- Ca$_3$FeNb$_2$O$_9$ (P-3m1, no. 164): r²SCAN+rVV10 net magnetic moment 0.27 μB per atom
- ordered Ba$_{0.8}$Ca$_{0.2}$O (I4/m, no. 87): PBEsol (remark: doubtful) mean electron effective mass 0.54 electron masses